Computed values

We ran HSE06 on the (11$\bar{2}$0) facet of RbGaSbH [P3m1, trigonal] (8.7 Å thick film) and found that its vertical distance between the film's topmost and bottommost nuclei is 8.817 angstrom and its min. internuclear distance is 1.598 angstrom.
When the (100) facet of intermetallic Fe$_3$PtNi$_3$ [I4mm, tetragonal] (5.1 Å thick film) is calculated with r2SCAN (remark: doubtful: the cells may differ in a second way, such as a distortion that only some of them made, so their differences needn't come from the stated change), the vertical distance between the film's topmost and bottommost nuclei is 5.271 angstrom.
We ran r2SCAN on the (100) facet of Mn$_2$CoAl$_2$B$_2$ (manganese cobalt aluminum boride) [Cmmm, orthorhombic] (5.7 Å thick film) (remark: doubtful: the cells may differ in a second way, such as a distortion that only some of them made, so their differences needn't come from the stated change) and found that its vertical distance between the film's topmost and bottommost nuclei is 4.814 angstrom.
We ran HSE06 on the (100) facet of KSnH (potassium tin hydride) [Ama2, orthorhombic] (9.3 Å thick film) and found that its vertical distance between the film's topmost and bottommost nuclei is 7.345 angstrom and its min. internuclear distance is 1.808 angstrom.
When the (11-20) surface of SrBeAsH [P3m1] (7.9 Å film) is calculated with HSE06, the vertical distance between the film's topmost and bottommost nuclei is 7.969 angstrom and the min. internuclear distance is 1.421 angstrom.
We ran PBEsol on the (010) facet of TlHClBr [Cm, monoclinic] (10.0 Å thick film) and found that its vertical distance between the film's topmost and bottommost nuclei is 7.933 angstrom and its min. internuclear distance is 1.379 angstrom.
We ran r2SCAN on the (010) surface of PtAu4Ag [Cmc21] (22.1 Å film) (remark: doubtful: the cells may differ in a second way, such as a distortion that only some of them made, so their differences needn't come from the stated change) and found that its vertical distance between the film's topmost and bottommost nuclei is 21.14 angstrom.
We ran r2SCAN on the (010) facet of YbH$_2$O$_2$Cl [P2$_1$/m, monoclinic] (5.3 Å thick film) and found that its vertical distance between the film's topmost and bottommost nuclei is 6.147 angstrom and its min. internuclear distance is 0.960 angstrom.
When the (110) surface of CsAlSe2 [Ama2] (11.0 Å film) is calculated with HSE06 (remark: doubtful: the cells may differ in a second way, such as a distortion that only some of them made, so their differences needn't come from the stated change), the vertical distance between the film's topmost and bottommost nuclei is 10.87 angstrom.
When the (10-10) surface of Li4BaBi2 [R-3m] (5.6 Å film) is calculated with r2SCAN (remark: doubtful: the cells may differ in a second way, such as a distortion that only some of them made, so their differences needn't come from the stated change), the vertical distance between the film's topmost and bottommost nuclei is 7.824 angstrom.
When the (001) facet of CaCuP$_2$ (calcium copper phosphide) [Cmcm, orthorhombic] (12.8 Å thick film) is calculated with r2SCAN, the vertical distance between the film's topmost and bottommost nuclei is 10.80 angstrom.
When the (11$\bar{2}$0) facet of intermetallic YAgAl [P$\bar{6}$m2, hexagonal] (11.4 Å thick film) is calculated with r2SCAN (remark: doubtful: the cells may differ in a second way, such as a distortion that only some of them made, so their differences needn't come from the stated change), the vertical distance between the film's topmost and bottommost nuclei is 9.194 angstrom.
When the (010) facet of K$_2$MgH$_3$F [Immm, orthorhombic] (10.1 Å thick film) is calculated with HSE06, the vertical distance between the film's topmost and bottommost nuclei is 8.213 angstrom and the min. internuclear distance is 1.979 angstrom.
We ran HSE06 on the (10-10) surface of K2HF [R-3m] (6.7 Å film) and found that its vertical distance between the film's topmost and bottommost nuclei is 6.860 angstrom and its min. internuclear distance is 2.437 angstrom.
When the (100) facet of intermetallic IrCo$_5$Ni [I4mm, tetragonal] (5.1 Å thick film) is calculated with PBEsol (remark: doubtful: the cells may differ in a second way, such as a distortion that only some of them made, so their differences needn't come from the stated change), the vertical distance between the film's topmost and bottommost nuclei is 5.013 angstrom and the min. internuclear distance is 2.308 angstrom.
We ran HSE06 on the (100) facet of AcHO$_2$ [P2$_1$, monoclinic] (17.0 Å thick film) and found that its vertical distance between the film's topmost and bottommost nuclei is 17.00 angstrom and its min. internuclear distance is 0.959 angstrom.
We ran HSE06 on the (110) facet of Na$_5$H$_4$F [C2/m, monoclinic] (9.5 Å thick film) and found that its vertical distance between the film's topmost and bottommost nuclei is 8.818 angstrom and its min. internuclear distance is 2.068 angstrom.
When the (111) facet of Ca$_2$RuH$_6$ (calcium ruthenium hydride) [Fm$\bar{3}$m, cubic] (12.3 Å thick film) is calculated with HSE06, the vertical distance between the film's topmost and bottommost nuclei is 10.29 angstrom and the min. internuclear distance is 1.703 angstrom.
When the (11-20) surface of La3Pd2Ag [R-3c] (3.8 Å film) is calculated with r2SCAN (remark: doubtful: the cell's symmetry or starting geometry may have kept it from a lower structure), the vertical distance between the film's topmost and bottommost nuclei is 2.276 angstrom.
We ran HSE06 on the (100) facet of Ti$_2$VO$_6$ (titanium vanadium oxide) [Pnnm, orthorhombic] (9.3 Å thick film) and found that its vertical distance between the film's topmost and bottommost nuclei is 9.018 angstrom.
We ran PBEsol on the (11-20) surface of CsGaBiH [P3m1] (6.8 Å film) and found that its vertical distance between the film's topmost and bottommost nuclei is 6.470 angstrom and its min. internuclear distance is 1.618 angstrom.
When the (11-20) surface of Ba2H3I [P-3m1] (6.7 Å film) is calculated with HSE06, the vertical distance between the film's topmost and bottommost nuclei is 4.825 angstrom and the min. internuclear distance is 2.426 angstrom.
We ran HSE06 on the (111) surface of Li2PtH6 [Fm-3m] (3.8 Å film) and found that its vertical distance between the film's topmost and bottommost nuclei is 1.964 angstrom and its min. internuclear distance is 1.633 angstrom.
When the (100) surface of CsH2I [Pmmn] (10.8 Å film) is calculated with r2SCAN (remark: doubtful: two programs disagree under PBEsol), the vertical distance between the film's topmost and bottommost nuclei is 11.54 angstrom.
When the (010) surface of YHOSe [P21/m] (11.8 Å film) is calculated with HSE06, the vertical distance between the film's topmost and bottommost nuclei is 11.50 angstrom and the min. internuclear distance is 0.960 angstrom.
When the (100) facet of HgTlCl (mercury thallium chloride) [P4/nmm, tetragonal] (4.4 Å thick film) is calculated with r2SCAN, the vertical distance between the film's topmost and bottommost nuclei is 2.402 angstrom and the min. internuclear distance is 2.933 angstrom.
When the (11$\bar{2}$0) facet of BaAu$_3$Si (barium gold silicide) [R3m, rhombohedral] (13.5 Å thick film) is calculated with r2SCAN (remark: doubtful: the cells may differ in a second way, such as a distortion that only some of them made, so their differences needn't come from the stated change), the vertical distance between the film's topmost and bottommost nuclei is 13.35 angstrom and the min. internuclear distance is 2.397 angstrom.
We ran PBEsol on the (001) facet of GdP$_5$ (gadolinium phosphide) [P2$_1$/m, monoclinic] (15.5 Å thick film) (remark: doubtful: the cells may differ in a second way, such as a distortion that only some of them made, so their differences needn't come from the stated change) and found that its vertical distance between the film's topmost and bottommost nuclei is 15.88 angstrom and its min. internuclear distance is 2.071 angstrom.
When the (110) facet of intermetallic YbAu$_2$ [I4/mmm, tetragonal] (5.2 Å thick film) is calculated with r2SCAN, the vertical distance between the film's topmost and bottommost nuclei is 2.814 angstrom.
When the (11$\bar{2}$0) facet of SrAl$_2$H$_2$ (strontium aluminum hydride) [P$\bar{3}$m1, trigonal] (9.0 Å thick film) is calculated with PBEsol, the vertical distance between the film's topmost and bottommost nuclei is 6.885 angstrom and the min. internuclear distance is 1.719 angstrom.
We ran r2SCAN on the (10$\bar{1}$0) facet of La$_3$IrSn$_3$Ge$_2$ (lanthanum iridium tin germanide) [P$\bar{6}$2m, hexagonal] (13.2 Å thick film) (remark: doubtful: the cells may differ in a second way, such as a distortion that only some of them made, so their differences needn't come from the stated change) and found that its vertical distance between the film's topmost and bottommost nuclei is 11.80 angstrom.
We ran HSE06 on the (110) surface of NaRaIrH6 [F-43m] (8.4 Å film) and found that its vertical distance between the film's topmost and bottommost nuclei is 7.740 angstrom and its min. internuclear distance is 1.657 angstrom.